r2SCAN meta-GGA predicts that yttrium iridium boride (Y2Ir9B6) (P6/mmm, #191) has an abs. cross section per particle volume (small sphere in water, 400–700 nm) of 12 μm²/μm³ and an abs. cross section per particle volume (small sphere in water, 700–1350 nm) of 6.4 μm²/μm³.
r2SCAN meta-GGA gives intermetallic ZrPdAl2 (Cmcm, #63) an abs. cross section per particle volume (small sphere in water, 400–700 nm) of 15 μm²/μm³ and an abs. cross section per particle volume (small sphere in water, 700–1350 nm) of 4.5 μm²/μm³.
r2SCAN meta-GGA predicts that intermetallic AuIn2 (C2/m, #12) has an abs. cross section per particle volume (small sphere in water, 400–700 nm) of 8.6 μm²/μm³ and an abs. cross section per particle volume (small sphere in water, 700–1350 nm) of 3.2 μm²/μm³.
r2SCAN+rVV10 predicts that intermetallic BaPdBi (P63/mmc, #194) has an abs. cross section per particle volume (small sphere in water, 400–700 nm) of 26 μm²/μm³ and an abs. cross section per particle volume (small sphere in water, 700–1350 nm) of 7.4 μm²/μm³.
r2SCAN meta-GGA gives La8NiAl2 (C2/m) an abs. cross section per particle volume (small sphere in water, 400–700 nm) of 14 μm²/μm³ and an abs. cross section per particle volume (small sphere in water, 700–1350 nm) of 3.9 μm²/μm³.
r2SCAN meta-GGA gives magnesium palladium silicide (Mg2Pd2Si3) (C2/m, #12) an abs. cross section per particle volume (small sphere in water, 400–700 nm) of 15 μm²/μm³ and an abs. cross section per particle volume (small sphere in water, 700–1350 nm) of 5.8 μm²/μm³.
r2SCAN meta-GGA predicts that intermetallic Sc3Ni4Zn (R-3m, #166) has an abs. cross section per particle volume (small sphere in water, 400–700 nm) of 20 μm²/μm³ and an abs. cross section per particle volume (small sphere in water, 700–1350 nm) of 8.0 μm²/μm³.
r2SCAN meta-GGA gives palladium platinum boride (PdPt6B3) (P1, #1) an abs. cross section per particle volume (small sphere in water, 400–700 nm) of 14 μm²/μm³ and an abs. cross section per particle volume (small sphere in water, 700–1350 nm) of 4.7 μm²/μm³.
r2SCAN meta-GGA gives scandium rhodium silicide (Sc6Rh5Si) (Cmmm, #65) an abs. cross section per particle volume (small sphere in water, 400–700 nm) of 21 μm²/μm³ and an abs. cross section per particle volume (small sphere in water, 700–1350 nm) of 5.3 μm²/μm³.
r2SCAN meta-GGA predicts that manganese cobalt zinc carbide (Mn2Co4Zn2C) (I4/mmm, #139) has an abs. cross section per particle volume (small sphere in water, 400–700 nm) of 15 μm²/μm³ and an abs. cross section per particle volume (small sphere in water, 700–1350 nm) of 4.5 μm²/μm³.
r2SCAN meta-GGA predicts that intermetallic Hf2Ga3 (Fdd2, #43) has an abs. cross section per particle volume (small sphere in water, 400–700 nm) of 12 μm²/μm³ and an abs. cross section per particle volume (small sphere in water, 700–1350 nm) of 5.0 μm²/μm³.
r2SCAN meta-GGA predicts that Ba2PtAu3In4 (P-4m2) has an abs. cross section per particle volume (small sphere in water, 400–700 nm) of 27 μm²/μm³ and an abs. cross section per particle volume (small sphere in water, 700–1350 nm) of 4.6 μm²/μm³.
r2SCAN+rVV10 predicts that intermetallic SrSn6Bi2 (C2/m, #12) has an abs. cross section per particle volume (small sphere in water, 400–700 nm) of 11 μm²/μm³ and an abs. cross section per particle volume (small sphere in water, 700–1350 nm) of 2.8 μm²/μm³.
r2SCAN meta-GGA predicts that Sr2Pt4Zn3Si (P-4m2) has an abs. cross section per particle volume (small sphere in water, 400–700 nm) of 23 μm²/μm³ and an abs. cross section per particle volume (small sphere in water, 700–1350 nm) of 4.9 μm²/μm³.
r2SCAN meta-GGA predicts that intermetallic Ca5Rh2Au2 (Cmce, #64) has an abs. cross section per particle volume (small sphere in water, 400–700 nm) of 24 μm²/μm³ and an abs. cross section per particle volume (small sphere in water, 700–1350 nm) of 7.5 μm²/μm³.
r2SCAN meta-GGA predicts that Ta7Fe3B8 (P6/mmm) has an abs. cross section per particle volume (small sphere in water, 400–700 nm) of 12 μm²/μm³ and an abs. cross section per particle volume (small sphere in water, 700–1350 nm) of 4.1 μm²/μm³.
r2SCAN meta-GGA predicts that intermetallic Mg4TaPt5 (P4/mmm, #123) has an abs. cross section per particle volume (small sphere in water, 400–700 nm) of 19 μm²/μm³ and an abs. cross section per particle volume (small sphere in water, 700–1350 nm) of 3.7 μm²/μm³.
r2SCAN meta-GGA gives intermetallic MnFeZn2 (I4/mmm, #139) an abs. cross section per particle volume (small sphere in water, 400–700 nm) of 20 μm²/μm³ and an abs. cross section per particle volume (small sphere in water, 700–1350 nm) of 6.6 μm²/μm³.
r2SCAN meta-GGA predicts that intermetallic Mg2Pd2InGa (Pmc21, #26) has an abs. cross section per particle volume (small sphere in water, 400–700 nm) of 19 μm²/μm³ and an abs. cross section per particle volume (small sphere in water, 700–1350 nm) of 3.9 μm²/μm³.
r2SCAN meta-GGA gives Ti2InB2 (Cmmm) an abs. cross section per particle volume (small sphere in water, 400–700 nm) of 13 μm²/μm³ and an abs. cross section per particle volume (small sphere in water, 700–1350 nm) of 5.2 μm²/μm³.
r2SCAN meta-GGA predicts that intermetallic Pd3CuAu (C2/c, #15) has an abs. cross section per particle volume (small sphere in water, 400–700 nm) of 19 μm²/μm³ and an abs. cross section per particle volume (small sphere in water, 700–1350 nm) of 3.8 μm²/μm³.
r2SCAN meta-GGA predicts that La3Co2Si2N3 (I4/mmm) has an abs. cross section per particle volume (small sphere in water, 400–700 nm) of 14 μm²/μm³ and an abs. cross section per particle volume (small sphere in water, 700–1350 nm) of 7.6 μm²/μm³.
r2SCAN meta-GGA gives platinum rhodium antimonide (Pt2RhSb) (Cmmm, #65) an abs. cross section per particle volume (small sphere in water, 400–700 nm) of 8.7 μm²/μm³ and an abs. cross section per particle volume (small sphere in water, 700–1350 nm) of 3.0 μm²/μm³.
r2SCAN meta-GGA gives intermetallic La4NiZn3 (P4/mmm, #123) an abs. cross section per particle volume (small sphere in water, 400–700 nm) of 19 μm²/μm³ and an abs. cross section per particle volume (small sphere in water, 700–1350 nm) of 5.7 μm²/μm³.